{"compound": "amorphous indium gallium zinc oxide with an atomic ratio of In:Ga:Zn = 3:1:2", "system": "O atom (bonded to 2 In and 1 Ga; 2.93 Å from the defect) at an O vacancy (charge +2; the missing O was bonded to 2 In and 1 Zn; nearest metals Zn at 2.2 Å, In at 2.6 Å, In at 2.6 Å, Zn at 2.9 Å and In at 3.1 Å)", "method": "LAK on r²SCAN geometries", "remark": "such values missed their lab check; a learned potential made the glass", "nuclear quadrupole coupling constant C_Q of ¹⁷O [MHz]": 4.55}
{"compound": "a-In-Zn-O (cation ratio In:Zn = 1:2)", "system": "O atom (of a hydroxyl; neighbours Zn at 2.11 Å (which has 5 O), Zn at 2.13 Å (4 O), In at 2.32 Å (5 O); H at 0.989 Å; 0.99 Å from the defect) at interstitial H (charge +1; as a hydroxyl; nearest metals Zn at 2.4 Å, Zn at 2.5 Å, Zn at 2.6 Å, In at 2.7 Å and Zn at 3.0 Å)", "method": "HSE06 on r²SCAN geometries", "remark": "such values missed their lab check; a learned potential made the glass", "nuclear quadrupole coupling constant C_Q of ¹⁷O [MHz]": -4.56, "η (EFG)": 0.77}
{"compound": "amorphous indium gallium zinc oxide with an atomic ratio of In:Ga:Zn = 2:1:3", "system": "O atom (bonded to 2 Ga and 1 Zn; 2.60 Å from the defect) at an O vacancy holding two H (charge 0; as two H on metals; the missing O was bonded to 2 In and 2 Zn; nearest metals In at 2.2 Å, In at 2.2 Å, Zn at 2.4 Å, Zn at 3.1 Å and Zn at 3.1 Å)", "method": "LAK on r²SCAN geometries", "remark": "such values missed their lab check; a learned potential made the glass", "nuclear quadrupole coupling constant C_Q of ¹⁷O [MHz]": 5.66}
{"compound": "a-Ga-Zn-O (cation ratio Ga:Zn = 2:1)", "system": "O atom (bonded to 2 Ga and 1 Zn; 3.95 Å from the defect) at interstitial H (charge -1; as H on metal; nearest metals Ga at 1.5 Å, Zn at 2.2 Å, Ga at 2.7 Å, Ga at 3.2 Å and Zn at 3.7 Å)", "method": "LAK on r²SCAN geometries", "remark": "such values missed their lab check; a learned potential made the glass; usually not the lowest form at this charge", "nuclear quadrupole coupling constant C_Q of ¹⁷O [MHz]": -4.63}
{"compound": "amorphous indium gallium zinc oxide with an atomic ratio of In:Ga:Zn = 1:4:1", "system": "O atom (bonded to 3 Ga at 1.82 to 1.99 Å), quenched structure 7, no defects", "method": "r²SCAN with semicore states", "remark": "such values missed their lab check; a learned potential made the glass", "nuclear quadrupole coupling constant C_Q of ¹⁷O [MHz]": 3.95}
{"compound": "a-Ga-Zn-O (cation ratio Ga:Zn = 1:5)", "system": "O atom (bonded to 1 Ga and 2 Zn; 3.02 Å from the defect) at an O vacancy holding one H (charge -1; as H on metal; the missing O was bonded to 4 Zn; nearest metals Zn at 1.6 Å, Zn at 1.7 Å, Zn at 1.7 Å, Zn at 2.2 Å and Zn at 3.5 Å)", "method": "HSE06 on r²SCAN geometries", "remark": "such values missed their lab check; a learned potential made the glass; metals trap two of the electrons, and in HSE06 such forms are almost never as stable as charge +1; the sign means little, as η is near 1", "nuclear quadrupole coupling constant C_Q of ¹⁷O [MHz]": 3.57}
{"compound": "amorphous In-Ga oxide (In:Ga = 2:1)", "system": "O atom (of a hydroxyl; neighbours In at 2.09 Å (which has 7 O), In at 2.19 Å (6 O), In at 2.36 Å (6 O); H at 1.006 Å; 1.01 Å from the defect) at interstitial H (charge +1; as a hydroxyl; nearest metals In at 2.3 Å, In at 2.5 Å, In at 2.8 Å, In at 2.8 Å and In at 2.8 Å)", "method": "LAK on r²SCAN geometries", "remark": "such values missed their lab check; a learned potential made the glass", "nuclear quadrupole coupling constant C_Q of ¹⁷O [MHz]": -4.70, "η (EFG)": 0.66}
{"compound": "a-In-Zn-O (cation ratio In:Zn = 1:3)", "system": "O atom (bonded to 1 In and 3 Zn; 3.21 Å from the defect) at an O vacancy holding one H (charge -1; as H on metal; the missing O was bonded to 1 In and 3 Zn; nearest metals Zn at 1.9 Å, Zn at 2.1 Å, Zn at 2.1 Å, In at 2.2 Å and Zn at 3.1 Å)", "method": "HSE06 on r²SCAN geometries", "remark": "such values missed their lab check; a learned potential made the glass; it may ionize in a larger cell; metals trap two of the electrons, and in HSE06 such forms are almost never as stable as charge +1", "nuclear quadrupole coupling constant C_Q of ¹⁷O [MHz]": 3.10}